First-principles data

Within revTPSS, TiGeSi2O8 (space group P3m1) (remark: doubtful) is found to have an electron band mass of 4.71 mₑ.
Hg6Si2O7 (space group C2/m, no. 12) (+1% uniaxial strain along [010]) was studied in PBE (remark: doubtful: the k-points may have missed a band edge, or a crossing of bands), where its electron band mass equals 0.51 mₑ.
H2SeO4 (space group P212121, no. 19) (+0.5% uniaxial strain along [010]) was studied in r2SCAN+D3(BJ), where its electron band mass equals 0.62 mₑ.
Within PBEsol, ScInSi2O7 (space group C2, no. 5) (+0.75% shear strain between [010] and [001]) is found to have an electron band mass of 0.52 mₑ.
Li2TaNbS6 (space group Pmc21, no. 26) was studied in PBE, where its electron band mass equals 0.61 mₑ.
Mg3CdS4 (space group P-43m, no. 215) (-3% biaxial strain in the (111) plane) was studied in LDA, where its electron band mass equals 0.23 mₑ.
Within r2SCAN, cubic barium titanate (space group Pm-3m, no. 221) (+2% uniaxial strain along [111]) is found to have an electron band mass of 0.63 mₑ. As measured, unstrained BaTiO3 (phase not stated) has an electron mass of 10 m_e (smallest effective mass, slightly oxygen-deficient).
Cs4TiGeCl12 (space group R-3m, no. 166) (at 8 GPa) was studied in PBE, where its electron band mass equals 0.85 mₑ.
Within PBEsol, vacancy-ordered double perovskite cesium tellurium chloride (space group Fm-3m, no. 225) (-2% biaxial strain in the (001) plane) is found to have an electron band mass of 0.59 mₑ.
Mg6CdZnO8 (space group P4/mmm, no. 123) (-1% uniaxial strain along [001]) was studied in PBE, where its electron band mass equals 0.27 mₑ.
Ir2Cl3Br3 (space group Pm, no. 6) was studied in r2SCAN, where its electron band mass equals 1.22 mₑ.
Cu2InAlO4 (space group C2/m, no. 12) (-1% biaxial strain in the (010) plane) was studied in PBE+U+D3, where its electron band mass equals 0.47 mₑ.